First-principles data

| formula | space group | system | theory | remark | result |
|---|---|---|---|---|---|
| gas-phase reaction CH3C(O)NCH2 → CH2CO + CH2NH | - | - | optB88-vdW//PBE0-D3(BJ) | not checked against measurements | reaction enthalpy at 298 K 113.2 kJ/mol |
| added K atom in a-SiN:H (H content 20 at.%) | - | charge +1, mean over cells | DFT-r2SCAN | the glass is a bond-switching model; the guest binds to a flaw of the glass in some cells | Bader charge of K (at the start of migration) 0.83 e; net spin moment (at the start of migration) 0 μB; distance from K to its nearest atom (at the start of migration) 2.56 Å; strain energy of the glass (at the start of migration) 0.45 eV |
| near-interfacial In DB backed by one O and two P in the Al2O3/InP(001) heterostructure (In-terminated substrate) | - | 0.4 Å into the InP from interface 2, the lower cation-terminated (001) face of InP against Al2O3, total charge 0, reaction: In-H → bare In + H in a nearby bond | HSE06 + transition-state theory with a kT/h prefactor | one path at one site in one model; the bonds that change differ from those named; the products have a lower arrangement; not checked against measurements | log10 of the zero-point-corrected reverse rate per second (at 125 °C) 3.0; log10 of the zero-point-corrected reverse rate per second (at 400 °C) 7.3 |
| B2 TiRu | - | - | PBEsol + Boltzmann transport with electron-phonon scattering | the same calculation in r2SCAN missed its lab check | phonon-limited resistivity at 295 K 5.04 μΩ cm; electron mean free path at 295 K, as ρλ over the phonon-limited resistivity 28.9 nm |
| β-Ga2O3 | C2/m | Ag migration by the interstitial mechanism, path: the lowest for long-range travel along one line, charge +1 | DFT-HSE06 | not checked against measurements | lowest principal value of the saddle's elastic dipole less the ground state's orientation average (positive if it expands the crystal) -1.8 eV; middle principal value of the saddle's elastic dipole less the ground state's orientation average (positive if it expands the crystal) 0.2 eV; highest principal value of the saddle's elastic dipole less the ground state's orientation average (positive if it expands the crystal) 0.3 eV |
| amorphous Ta2O5 with 4.7 OH per nm² | - | reaction HfI4 → HfI3* + I*, 1.27 nm² cell | ωB97M-V//r2SCAN+rVV10 | not checked against measurements; one patch of a glass that a learned potential made; the slab has a lower form | reaction energy (from the separated reactants to the adsorbed products, with the surface annealed) -2.38 eV |
| gas-phase reaction AlMe2(CH2SiMe3) → AlMe2 + CH2SiMe3 | - | - | a collision-limit estimate on ωB97M(2)//PBE0-D3(BJ) | not checked against measurements | log10 of an upper bound on the high-pressure rate constant in s⁻¹ (200 °C) -19.8; log10 of an upper bound on the high-pressure rate constant in s⁻¹ (300 °C) -12.9; log10 of an upper bound on the high-pressure rate constant in s⁻¹ (400 °C) -8.0 |
| wurtzite CdS | P63mc | C-for-S substitution, with the pure elements as reservoirs | rev-vdW-DF2 with HSE06 band edges | not checked against measurements | formation energy with Fermi level in mid gap 6.22 eV; most stable charge with Fermi level in mid gap -1 e |